First-principles data

Compound	Method	Result
I4/mmm Sr4P2O(001) on Ia-3 Lu2O3(100)	r2SCAN+rVV10 with HSE06 band edges	valence band offset of Sr₄P₂O with respect to Lu₂O₃ 3.93 eV; conduction band offset of Sr₄P₂O with respect to Lu₂O₃ 0.121 eV
Bi₂TeO₆ (010) [Cmce]/Ta₃N₅ (110) [Cmcm] junction	r2SCAN+rVV10 with HSE06 band edges	valence band offset of Bi₂TeO₆ with respect to Ta₃N₅ -1.43 eV; conduction band offset of Bi₂TeO₆ with respect to Ta₃N₅ -0.694 eV
InGaSb₂ (100) [P-4m2] [zincblende (110)]/TlBr (110) [Pm-3m] junction	r2SCAN+rVV10 with HSE06 band edges	valence band offset of InGaSb₂ with respect to TlBr 1.86 eV; conduction band offset of InGaSb₂ with respect to TlBr 0.118 eV
NaO (10-10) [P-62m]/RbBr (110) [Fm-3m] junction	r2SCAN+rVV10 with HSE06 band edges	valence band offset of NaO with respect to RbBr 1.40 eV; conduction band offset of NaO with respect to RbBr 0.0163 eV
Cmc21 Bi2GeO5(100) on P-43m Cu3TaS4(100)	r2SCAN+rVV10 with HSE06 band edges	valence band offset of Bi₂GeO₅ with respect to Cu₃TaS₄ -2.25 eV; conduction band offset of Bi₂GeO₅ with respect to Cu₃TaS₄ -1.56 eV
CdS (110) [F-43m]/KI (110) [Fm-3m] junction	r2SCAN+rVV10 with HSE06 band edges	valence band offset of CdS with respect to KI 0.743 eV; conduction band offset of CdS with respect to KI -1.86 eV
CaSc₂O₄ (100) [Pnma]/ZrO₂ (101) [P4₂/nmc] junction	r2SCAN+rVV10 with HSE06 band edges	valence band offset of CaSc₂O₄ with respect to ZrO₂ 1.32 eV; conduction band offset of CaSc₂O₄ with respect to ZrO₂ 0.825 eV
InP (110) [F-43m]/NaInSe₂ (10-14) [R-3m] junction	r2SCAN+rVV10 with HSE06 band edges	valence band offset of InP with respect to NaInSe₂ 0.932 eV; conduction band offset of InP with respect to NaInSe₂ 0.533 eV